Computed values

Within r2SCAN+D4, dibromogermane (GeH2Br2) (C2/c, monoclinic) is found to have a formation energy of -0.32 eV per atom. Within r2SCAN meta-GGA, GdNi2P2 (I4/mmm, tetragonal) is found to have a volumetric mass density of 7.91 g/cc, an energy above the lowest-energy combination of other phases of -19 meV per atom, a cohesion energy of 5.09 eV per atom and a N(E_F) of 0.31 per eV per atom. MgInAlS4 (I-4, tetragonal) was studied in GGA-PBE, where its volumetric mass density equals 2.88 g/cc and its cohesion energy equals 3.78 eV per atom. Within HSE06 hybrid DFT, Hg2PtF6 (R-3, rhombohedral) is found to have a theoretical minimum direct band gap of 3.80 eV.